CoCrCl6 (C2) was studied in r²SCAN+U+rVV10 shifted to the HSE06 gap, where its zero-frequency electronic refractive index equals 2.08, its electronic dielectric constant equals 4.34, its n(589 nm) equals 2.18, its long-wavelength Δn equals 0.109, its birefringence at a wavelength of 589 nm equals 0.136 and its Abbe number V_d equals 14.